## manganese(III) fluoride in No. 221
r²SCAN results
DOS within ~0.2 eV of EF: 0.132 states/eV per atom
near-EF spin polarization: 100 %
VRH shear modulus G: 50.16 GPa
modulus of elasticity (Hill average): 131.6 GPa
elastic modulus C11: 271.4 GPa
elastic modulus C12: 39.06 GPa